DFT results

- Ga4GeSb2Te (space group I-42m), (110) surface: r2SCAN meta-GGA E_surf 0.6 J m⁻²
- orthorhombic Ra2Y2O5 (space group Pbam, #55): r2SCAN meta-GGA lattice thermal conductivity κa at 300 K from r2SCAN BTE calculations 2.40 W/mK, lattice contribution to the thermal conductivity along b at 300 K (Boltzmann transport, r2SCAN meta-GGA) 2.08 W/mK, phonon thermal conductivity along the c axis at 300 K from r2SCAN Boltzmann transport calculations 2.07 W/mK, r2SCAN BTE mean free path Λ50 at 50% thermal conductivity accumulation at 300 K 23.0 nm, isotope-pure κph at T = 300 K, averaged over directions (BTE, r2SCAN) 2.19 W/mK, 4-phonon to total scattering rate ratio for heat-carrying modes (phonon BTE, r2SCAN, 300 K) 7.8 %
- body-centered cubic Ta: r²SCAN, with independent particles film extinction coefficient at 193 nm 3.40, film RI at 193 nm 1.37
- monoclinic ordered SnSe0.5S0.5(012) surface (space group P2_1/m, #11): r2SCAN meta-GGA E_surf 0.2 J m⁻²
- hexagonal La3AgSnSe7 (space group P6_3, #173): derived from AMSET without the carriers' screening of phonons (r²SCAN's bands fitted to HSE06's, with spin-orbit coupling), and from the phonons' Boltzmann equation (r²SCAN+rVV10) ZT_max (n-type, T = 900 K, κph scaled from 300 K) 0.6
- Zn3BeSe4 (space group P-43m): r²SCAN+rVV10 theoretical band gap 2.5 eV
- Sn2GeSi (space group I-42d): r2SCAN meta-GGA bulk modulus B 59 GPa
- orthorhombic CaCuIn2 (space group Cmcm, #63): r2SCAN meta-GGA rigidity modulus 36 GPa, elastic modulus (E) 90 GPa
- rhombohedral Cu11Mn13O32 (space group R3, #146), temperature: 300, grain: 50: r²SCAN+U r2SCAN+U BTE 4ph share of heat-carrying phonon scattering at T = 300 K 7.5 %, phonon mean free path at 50% cumulative lattice thermal conductivity at 300 K (BTE, r2SCAN+U) 46.4 nm, fraction of bulk lattice thermal conductivity retained at a grain size of 50 nm (300 K, r2SCAN+U) 65.2 %
- tetragonal NaTlTe (space group P4/nmm, #129): strained cells' levels (r²SCAN, without spin-orbit coupling) hole deformation potential 2.2 eV
- orthorhombic Ba5In4Sb6 (space group Pmmn, #59): r²SCAN+rVV10 m*_DOS,e 0.91 m0, m*_DOS,h 0.49 m0, minimum CB to CB+1 separation ΔE_min around the CBM 0.00 eV, minimum directional electron effective mass 0.33 m0, m*e along the heaviest axis 1.01 m0, magnitude of the exchange splitting of the conduction band edge 0.00 eV
- rhombohedral PbGeO3 (space group R-3, #148): r2SCAN meta-GGA net spin moment 0.0 Bohr magnetons per atom